Calculated properties

B2GP-PLYP-D3(BJ)//ωB97X-D3(BJ) run on gas-phase dissociative electron attachment e⁻ + InEtCl → InEt⁻ + Cl (remark: not checked against measurements) finished: thermochemical threshold energy at 0 K = 2.67 eV
PBE0-D3(BJ)//ωB97X-D3(BJ) run on gaseous FeF2(CO)2, name: dicarbonyldifluoroiron (remark: not checked against measurements) finished: vertical ionization energy = 9.38 eV, vertical electron affinity = 0.90 eV
transition-state theory with Eckart tunneling on PBE0-D3(BJ)//ωB97X-D3(BJ) run on gas-phase reaction MoO2Br2 + SiH3OH → MoO2(OSiH3)Br + HBr, second reactant: a molecular model of a lone silanol, in its smallest model; surface modeled: silica (remark: not checked against measurements) finished: log10 of the rate constant in cm³ molecule⁻¹ s⁻¹ (100 °C, high-pressure limit) = -19.5, log10 of the rate constant in cm³ molecule⁻¹ s⁻¹ (200 °C, high-pressure limit) = -18.5, log10 of the rate constant in cm³ molecule⁻¹ s⁻¹ (300 °C, high-pressure limit) = -17.8, log10 of the rate constant in cm³ molecule⁻¹ s⁻¹ (400 °C, high-pressure limit) = -17.3
optB88-vdW//rev-vdW-DF2 run on loss of one Cl atom from adsorbed Al(C2H5)Cl to the surface, forming Al(C2H5)* and Cl*, on Al-terminated Al3Ti(110) (remark: the same calculation in rev-vdW-DF2 missed its lab check; the top lies below the separated reactants or products) finished: activation barrier from the adsorbed reactant = 0.23 eV
r²SCAN+rVV10 on r²SCAN geometries run on W(100) without adsorbates, one impact of a neutral 8 eV He atom, incident along the normal, on a line that passes 0.70 Å from W at the top and 1.57 Å from W 1.5 Å below the top, slab at 0 K, at the moment of the greatest force on the projectile (remark: not checked against measurements; one trajectory, not a mean) finished: potential energy (relative to the slab at rest and the projectile far away) = 5.95 eV
PBEsol on HSE06 geometries run on quartz (silicon dioxide) (P3_221), Zr-on-Si substitution (ZrSi), charge -1, spin 1/2, about C2 symmetry, nucleus: O with 1 Si at 1.58 Å and 1 Zr at 2.00 Å, 2.0 Å from the atom with the most spin, mean of 2 alike (remark: a lower, rearranged state exists) finished: isotropic ¹⁷O hyperfine coupling a = -6.04 MHz, axial ¹⁷O hyperfine coupling b (A∥ = a + 2b) = -3.56 MHz, quadrupole coupling eQVzz/h of ¹⁷O = -2.18 MHz, net spin on the atom (in its Voronoi cell) = 0.050 electrons
one-shot HSE06 on r²SCAN+rVV10 orbitals and geometries run on a free-standing (100) film of 4 cation layers cut from rock salt (Fm-3m) MgO, bare (remark: not checked against measurements; the k-mesh can miss a band edge) finished: ionisation energy (mean of both faces) = 6.26 eV, electron affinity (mean of both faces) = 1.24 eV, calculated band gap (counting any surface states) = 5.02 eV
r²SCAN ΔSCF run on amorphous In-Ga-O with In:Ga = 3:1, In atom (neighbours O at 2.05, 2.13, 2.14, 2.25, 2.31 and 2.31 Å; nearest metal Ga at 3.14 Å), quenched sample no. 1, free of defects (remark: not checked against measurements; a learned potential made the glass) finished: core-level In 3d binding-energy shift (relative to its element's mean in the defect-free film) = 0.22 eV